Sc6C2O [C2/m]
functional: DFT-r2SCAN
real dielectric function ε1(633 nm): -0.50
imaginary part of the relative permittivity at 633 nm: 10

LaScZn2Al2 [P-3m1]
functional: DFT-r2SCAN
real dielectric function ε1(633 nm): 0.56
imaginary part of the relative permittivity at 633 nm: 21